Computed values

In-Ga-Zn oxide (amorphous, 2:3:1 metal atomic ratio), O atom (neighbours Ga at 1.94 Å (which has 5 O), Zn at 1.99 Å (4 O), In at 2.15 Å (6 O)), non-defective cell, melt-quench realization 5, spectrum broadened by 1 eV, photon energies calibrated using the experimental ZnO peak
functional: r²SCAN with a full core hole
remark: such values missed their lab check; a learned potential made the glass
onset of the O K-edge absorption (where the cross-section reaches 0.25 Mb): 531.47 eV
centroid of the O K-edge absorption (over 528 to 548 eV): 538.65 eV
peak energy of the O K-edge absorption (1st of 3 peaks): 533.9 eV
peak energy of the O K-edge absorption (2nd of 3 peaks): 538.3 eV
peak energy of the O K-edge absorption (3rd of 3 peaks): 540.0 eV